According to r²SCAN-L, a freestanding sheet of ordered GaTe$_{0.375}$Se$_{0.625}$ in #8 (number of layers: 2) (remark: doubtful) has an electron affinity of 4.14 eV.
At the MACE-MPA-0 (machine-learned potential) level, a neutral N vacancy (site 1 of 8) in In7AlN8 in P3m1 (48-atom cell, from the pure elements) shows a formation energy of 1.10 eV.
At the r2SCAN level, MoPd6Zn in P4/mmm shows a density of states within about 0.4 eV of the Fermi level of 0.595 states/eV per atom.
According to SG4, the (100) surface of SrMgZnGe2 in I-4m2 (10.9 Å film) (remark: doubtful: it includes the strain energy of another functional's geometry) has a surface energy of 0.95 J/m².